crystal, symmetry, system, theory, remark, hole effective mass mh* harmonically averaged over directions [m_0]
Ga8Te3Se3S2, P3m1, -, PBE+D3(BJ), doubtful: the gap is so narrow that the bands may be inverted, 0.263
ordered Ga0.625Al0.375Te, P3m1, -, r2SCAN, -, 0.266
La3YO6, R-3, -3% biaxial strain in the (0001) plane, LDA, doubtful, 4.833
HfSi3O8, C2, -0.8% uniaxial strain along [001], WC, doubtful, 2.774
GeO6Si2, C222, +1% biaxial strain parallel to (001), PBE, doubtful, 2.857
Cs2HfS3, P21/m, -2.25% uniaxial strain along [001], PBEsol, doubtful, 0.809
AlGaN3Y, Cm, +1.5% strain applied along the [100] axis, PBEsol, -, 1.270
cubic CsSnBr3, Pm-3m, -, LAK, -, 0.090
ordered Mg0.5Cd0.5SnO3, R3, at 4 gigapascals, PBE, doubtful, 2.253
Tl2MgZnH6, Fm-3m, -, LDA, doubtful, 0.675
O2Sn, P6_322, -, PBE, doubtful, 4.243
ClPSi, P1, -1.6% strain applied along the [001] axis, PBEsol+D3(BJ), -, 0.366